First-principles data

Crystal	Symmetry	Case	Functional	Remark	Magnetic moment [Bohr magnetons per atom]	experiment
Ga1 O6 V3	R3	in the ScV3O6 lattice	SOGGA	-	0.6	-
Fe5 Sn1	Cmmm	-	PBEsol	-	1.8	-
Heusler TiCo2Al	Fm-3m	-1% uniaxial deformation along [110]	r2SCAN	-	0.2	unstrained TiCo2Al (L2_1, Fm-3m): saturation moment per atom 0.175 μB
brannerite-type CuV2O6	C2/m	-	r2SCAN	-	0.1	-
Ga1 Mn1 O3	P6_3/mmc	in the NiGaO3 lattice	PBEsol+SOC	-	0.8	-
cubic Ni4N	-	+2.4% biaxial strain parallel to (001)	MS-B86bl	doubtful: the cells may be in different spin or electronic states, so their differences needn't come from the stated change	0.3	-
D019 WCo3	-	+1.5% biaxial strain parallel to (10-10)	r2SCAN	-	0.5	-
FePd7	Fm-3m	-	PBEsol	-	0.7	-
Cu1 Pd1 Ti1 Y1	F-43m	-	r2SCAN	-	0.5	-
Ni1 Pt1	R-3m	-0.5% biaxial strain parallel to (11-20)	optB86b-vdW	-	0.5	unstrained Ni1 Pt1 (disordered, Fm-3m): saturation moment per atom 0.25 μB (disordered, vibrating sample magnetometer)
Fe1 O1 P1	P2_1/c	-	LDA	-	0.3	-
Ni3 Ti1	Pm-3m	in the TiRh3 lattice	r2SCAN	-	0.0	-